First-principles data

Q: What does HSE06 hybrid DFT give for a vacancy of Al next to interstitial H in theta-Al2O3 (C2/m) (charge 0, spin 1, on the Al site with 4 O at a mean 1.77 Å, about C1 symmetry, nucleus: Al with 6 O at 1.85 to 2.02 Å, 1.9 Å from the atom with the most spin, mean of 2 alike)?
A: The quadrupole coupling constant C_Q(²⁷Al) is 3.49 MHz, the electric field gradient asymmetry parameter is 0.29, the site spin magnetisation (Voronoi-cell integration) is -0.005 electrons, the N_s↑ − N_s↓ in the atom's PAW sphere is -0.003 electrons, the N_p↑ − N_p↓ in the atom's PAW sphere is -0.005 electrons and the N_d↑ − N_d↓ in the atom's PAW sphere is -0.001 electrons.

Q: What does r²SCAN on HSE06 geometries give for the Hf_{Al}–V_{Al} complex in wurtzite aluminum nitride (charge 0, spin 1, about Cs symmetry, nucleus: Al with 4 N at 1.87 to 1.89 Å, 1.89 Å from the atom with the most spin, mean of 2 alike)?
A: The quadrupole coupling constant C_Q(²⁷Al) is 3.77 MHz and the site spin magnetisation (Voronoi-cell integration) is 0.001 electrons.